Computed values

Q: What does DD-r²SCAN give for a Zn dopant on a Zr site in monoclinic ZrO2 (#14) (net magnetization 1 μB (q = -1), 0 μB (q = -2)) (remark: one charge is never the lowest (negative U); such values missed their lab check)?
A: The reorganisation energy λ for q = -1, starting at the q = -2 equilibrium geometry is 1.13 eV, the Huang–Rhys factor for lattice relaxation after the charge-state change -2 → -1, evaluated in charge state -1 is 31, the energy of the effective phonon mode at charge -1, 1D configuration coordinate for the -1/-2 transition is 31 meV, the reorganisation energy λ for q = -2, starting at the q = -1 equilibrium geometry is 1.50 eV, the Huang–Rhys factor for lattice relaxation after the charge-state change -1 → -2, evaluated in charge state -2 is 39 and the energy of the effective phonon mode at charge -2, 1D configuration coordinate for the -1/-2 transition is 34 meV.

Task: estimate the RPBE//r²SCAN+rVV10 result for the etch step (*C)3CF + F(g) → (*C)2CF2 + *C• (F• breaking the C-C back bond) on diamond(111), with one F on each top C atom (0.88 nm² cell) (remark: not checked against measurements; its electronic state is in doubt).
Answer: energy of reaction, separated reactants to product 5.39 eV

Task: estimate the PW6B95-D3(BJ)//ωB97X-D3(BJ) result for the gas-phase protolysis MoCl2F4 + HCl → MoCl3F3 + HF (remark: the same calculation in ωB97M-V missed its lab check on activation energies).
Answer: H(TS) − H(separated reactants) at 298 K on the singlet (S = 0) surface 78.9 kJ mol⁻¹

Task: estimate the harmonic transition-state theory on rev-vdW-DF2 result for CH2CCHC(CH2)OH* dissociation to CH2CCHC(CH2)O* and H* on NiSi(010) with mixed Ni/Si termination (indexed with b < a < c) (remark: this method missed its lab check on barriers).
Answer: base-10 logarithm of the forward reaction rate constant in s⁻¹ at 200 °C 8.2, base-10 logarithm of the forward reaction rate constant in s⁻¹ at 300 °C 8.9, base-10 logarithm of the forward reaction rate constant in s⁻¹ at 400 °C 9.5, log10 of the backward rate constant in site⁻¹ s⁻¹ at 300 °C and unit coverages 1.6 and reactive sticking coefficient at 300 °C (log10) 0.0

Task: estimate the rev-vdW-DF2 result for TaF adsorbed on F-precovered (8.6 nm⁻²) Al-terminated Al3Ta(110) (simulation cell of 1.4 nm² in the surface plane) (remark: this method missed its lab check on clean surfaces; the surface itself rearranges; the layer rearranges into a higher form than its reference, and a lower one may exist).
Answer: formation energy relative to Ta(s), HF(g) and H2(g) 0.36 eV and ΔΔE_ads vs. clean surface (positive = weaker binding) 0.49 eV

Q: What does ωB97M-V/SMD//B3LYP-D4 give for the aqueous cleavage of the Si-N bond of Si(NHSiH3)2(NH2)-NHSiH3 (a cluster model of silicon nitride) by HO2⁻ (keeping its O-O bond) (3 further explicit waters, etchant at 1 mol/L, associative path) (remark: this method missed its lab check; the change with temperature is unreliable; ωB97M-V's Si-N barriers are far below those from measured etch rates)?
A: The Gibbs free energy barrier at 80 °C (largest rise from the reactants or any preceding minimum) is 65.7 kJ mol⁻¹ and the log10 of the per-bond transition state theory rate in s⁻¹ at 80 °C in 1 M etchant is 3.1.

Q: What does r²SCAN molecular dynamics give for a recoiling N atom in BN (F-43m) (bonded to 4 B, 184-atom cell at 0 K, kicked along [-0.2 -1 -0.57], 29° from pointing at a bonded neighbour, on a line that passes 0.8 Å from the B atom 1.4 Å ahead, one trajectory after a recoil of 35.7 eV)?
A: The PKA kinetic energy at t = 2.54 fs is 28.40 eV, the PKA kinetic energy at t = 3.58 fs is 21.65 eV, the PKA kinetic energy at t = 5.3 fs is 14.47 eV, the PKA kinetic energy at t = 8.21 fs is 10.64 eV, the PKA kinetic energy at t = 11.71 fs is 7.24 eV and the PKA kinetic energy at t = 17.1 fs is 2.02 eV.

Task: estimate the HSE06 on r²SCAN+rVV10 geometries result for an antiparallel bilayer of GaSe-type AlTe in AbbA BaaB stacking (bottom-up stacking notation, uppercase anions) (remark: not checked against measurements).
Answer: VBM energy at 0.12 of the way from Γ to K, with the vacuum level above the slab set to zero -5.476 eV, proportion of the valence-band-edge state localised in layer 1 from the bottom 50 %, proportion of the valence-band-edge state localised in layer 2 from the bottom 50 %, CBM energy at the M point referenced to the top-surface vacuum level -3.487 eV, projected weight of the lowest-energy conduction band state on layer 1 from the bottom 50 % and projected weight of the lowest-energy conduction band state on layer 2 from the bottom 50 %